DFT results

compound & symmetry & theory & result \\
\hline
kalininite (zinc thiochromite) & - & r²SCAN & single-axis rms displacement u$_{rms}$ (Zn, 298 K) 0.088 Å; single-axis rms displacement u$_{rms}$ (Cr, 298 K) 0.072 Å; single-axis rms displacement u$_{rms}$ (S, 298 K) 0.076 Å \\
ScNb3(PO4)6 & R3 & r²SCAN & single-axis rms displacement u$_{rms}$ (Sc, 298 K) 0.075 Å; single-axis rms displacement u$_{rms}$ (Nb, 298 K) 0.065 Å; single-axis rms displacement u$_{rms}$ (P, 298 K) 0.074 Å; single-axis rms displacement u$_{rms}$ (O, 298 K) 0.114 Å \\
Cs$_{5}$As$_{2}$Br$_{12}$ & No. 166 & r2SCAN+rVV10 & single-axis rms displacement u$_{rms}$ (Cs, 298 K) 0.187 Å; single-axis rms displacement u$_{rms}$ (As, 298 K) 0.145 Å; single-axis rms displacement u$_{rms}$ (Br, 298 K) 0.172 Å \\
ordered K$_{1.5}$Na$_{0.5}$WO$_{4}$ & No. 15 & r²SCAN & single-axis rms displacement u$_{rms}$ (K, 298 K) 0.158 Å; single-axis rms displacement u$_{rms}$ (Na, 298 K) 0.126 Å; single-axis rms displacement u$_{rms}$ (W, 298 K) 0.113 Å; single-axis rms displacement u$_{rms}$ (O, 298 K) 0.174 Å \\